Formula  Symmetry  Case  Method  Result
FeSi  P2₁3  on the lattice of OsSi  DFT-PBEsol  mean distance to the closest neighbouring atom 2.349 Å; mean Fe-site bond distance (CN = 4) 2.413 Å
Pt2Ni2SiGe3  Pm  +2% biaxial strain in the (001) plane, other dimensions held  DFT-PBEsol  mean distance to the closest neighbouring atom 2.388 Å; distance from nickel to the closest atom in its first coordination shell 2.284 Å; maximum first-shell Ni–neighbour separation r_max 2.969 Å
BaNiOSe  Cmcm  +1% uniaxial strain along [100], other dimensions held  DFT-PBE  mean distance to the closest neighbouring atom 2.290 Å; distance from selenium to the closest atom in its first coordination shell 2.363 Å; maximum first-shell Se–neighbour separation r_max 2.363 Å
In5P2Sb3  I-4m2  on the lattice of In5As2Sb3  DFT-PBE  mean distance to the closest neighbouring atom 2.764 Å; mean P-site bond distance (CN = 4) 2.693 Å
AlSb  F-43m  +4.5% biaxial strain in the (111) plane, other dimensions held  DFT-PBEsol  mean distance to the closest neighbouring atom 2.712 Å; distance from antimony to the closest atom in its first coordination shell 2.712 Å; maximum first-shell Sb–neighbour separation r_max 2.765 Å
ordered Ge₀.₅Sn₀.₅O  -  2D form  DFT-PBE  mean distance to the closest neighbouring atom 2.043 Å; height difference Δz between the highest and lowest atoms 2.408 Å; length of lattice vector a 4.177 Å; cell parameter along the b axis 6.610 Å; mean Ge-site bond distance (CN = 4) 2.105 Å
HfSSe  R3m  on the lattice of MoSSe  PBE+D3(BJ)  mean distance to the closest neighbouring atom 2.517 Å; mean Hf-site bond distance (CN = 6) 2.547 Å
Fe₂Co₄InSi  R3̄m  +3% biaxial strain in the (0001) plane, other dimensions held  DFT-PBE  mean distance to the closest neighbouring atom 2.405 Å; distance from iron to the closest atom in its first coordination shell 2.390 Å; maximum first-shell Fe–neighbour separation r_max 2.979 Å